DFT results

Q: What does HSE06+D3(BJ) give for SiCl$_2$F$_3$I in Cmce, no. 64?
A: The calculated band gap is 3.55 eV.

Task: estimate the DD-RSH-CAM result for K$_2$BaTa$_2$O$_7$ in I4/mmm, no. 139 (cell parameters taken from K$_2$SrTa$_2$O$_7$).
Answer: calculated band gap 5.09 eV

Q: What does HSE give for Na$_2$Ba$_2$UO$_2$S$_4$ in P$\bar{1}$, no. 2 ((001) in-plane biaxial strain of +4.5%)?
A: The calculated band gap is 2.67 eV.

Task: estimate the LAK result for HfRuRhIn in P4$_2$/mmc, no. 131.
Answer: calculated band gap 0.00 eV

Q: What does PBEsol+DMFT give for Sr$_2$Cu$_2$O$_5$ in Pbam, no. 55?
A: The calculated band gap is 0.00 eV.

Task: estimate the GGA-PBEsol result for Pd$_2$CuGa in P4/mmm, no. 123 (+1.6% (001) biaxial strain, out-of-plane dimension fixed).
Answer: calculated band gap 0.00 eV

Task: estimate the r2SCANh result for MgCd$_3$SSe$_3$ in P3m1, no. 156 ((0001) in-plane biaxial strain of -1.5%).
Answer: calculated band gap 2.04 eV

Q: What does HSE give for Sc6NiPt3Cu6 in P-6?
A: The calculated band gap is 0.00 eV.

Task: estimate the GGA-PBEsol result for AgScSe$_2$ in P3m1, no. 156.
Answer: calculated band gap 0.96 eV

Task: estimate the GW (G0W0@HSE06) result for Rb$_2$SrSn$_2$S$_4$ in C2/m, no. 12 ((001) in-plane biaxial strain of -1%).
Answer: calculated band gap 1.91 eV

Task: estimate the HSE06@PBE result for NaBaSnNbO6 in F-43m.
Answer: calculated band gap 5.32 eV

Q: What does HSE06+D3(BJ) give for SnS$_2$ in R$\bar{3}$m, no. 166?
A: The calculated band gap is 2.28 eV.
Measurements on SnS2 (P-3m1) find a band gap of 2.2 eV (298 K, direct).

Task: estimate the GW (G0W0@r2SCAN) result for C6H8B2O4 in P-1.
Answer: calculated band gap 5.79 eV

Task: estimate the PBEsol+D3(BJ) result for In$_4$P$_2$BiSb in Pmm2, no. 25 (ε = -1.5% along [100], all other strain components zero).
Answer: calculated band gap 0.00 eV

Q: What does HSE give for La$_3$Pt$_3$InGaSn in Pm, no. 6?
A: The calculated band gap is 0.00 eV.

Q: What does HISS+SOC give for InSb in P$\bar{6}$m2, no. 187?
A: The calculated band gap is 0.00 eV.
In experiments on InSb (cubic, F-43m), the band gap is 0.18 eV (300 K).

Q: What does MN15 give for Ga$_6$N$_2$P$_3$As in P3m1, no. 156 (shear strain of +3% between the [1$\bar{1}$00] and [0001] directions)?
A: The calculated band gap is 1.32 eV.

Task: estimate the HSE06+D3(BJ) result for γ-SeO2 in Pmc21 (-2% biaxial strain in the (001) plane).
Answer: calculated band gap 5.21 eV

Q: What does HSE give for MnRh$_2$In in P4/mmm, no. 123 ((001) in-plane biaxial strain of +1%)?
A: The calculated band gap is 0.00 eV.

Q: What does PBEsol+DMFT give for MoGaOF$_2$ in P4/mmm, no. 123?
A: The calculated band gap is 0.00 eV.

Task: estimate the HSE result for KNaZnCdSbAs in P3m1, no. 156.
Answer: calculated band gap 0.80 eV

Task: estimate the GGA-PBEsol result for KOsF6 in R-3.
Answer: calculated band gap 1.18 eV

Q: What does GW (G0W0@r2SCAN) give for In$_3$VO$_7$ in R3m, no. 160?
A: The calculated band gap is 4.23 eV.

Task: estimate the GGA-PBEsol result for Ag3Ga2BiSe6 in C2/m (on the lattice of Ag3InGa2Se6).
Answer: calculated band gap 0.00 eV